According to RPBE//rev-vdW-DF2, CH2CH2OH* on C6H6-precovered Mo(110), 1.7 C6H6 nm⁻² (1.75 nm² cell) (remark: the same calculation in rev-vdW-DF2 missed its lab check on clean surfaces) has a formation energy taking CH4(g), H2O(g) and H2(g) as reference states of 2.46 eV.
At the HISS level, the C-site vacancy in the interface region of SiO2 on a 4H-SiC(1-100) substrate (5.6 Å into the 4H-SiC from interface 2, at a site bonded to 4 Si, Fermi level at the VBM of 4H-SiC, against graphite) (remark: one site in one model; not checked against measurements) shows a defect formation energy in charge state +2 of 1.43 eV, a defect formation energy in charge state +1 of 3.33 eV, a defect formation energy in charge state 0 of 5.41 eV, a defect formation energy in charge state -1 of 8.41 eV and a defect formation energy in charge state -2 of 11.62 eV.
At the r2SCAN+rVV10//rev-vdW-DF2 level, CH3O on Ru(10-15) with 0.6 p-cymene nm⁻² preadsorbed (1.69 nm² cell, cymene: p-cymene) (remark: the same calculation in rev-vdW-DF2 missed its lab check on clean surfaces; the search may have missed a lower arrangement of the layer) shows a formation energy taking CH4(g), H2O(g) and H2(g) as reference states of -0.07 eV.
According to r2SCAN+rVV10//rev-vdW-DF2, Mo(PF3)5(ads) on the mixed Mo–Si termination of tetragonal MoSi2(110) (remark: the same calculation in rev-vdW-DF2 missed its lab check) has a formation energy taking Mo(s), HF(g), PH3(g) and H2(g) as the reference states of -11.70 eV.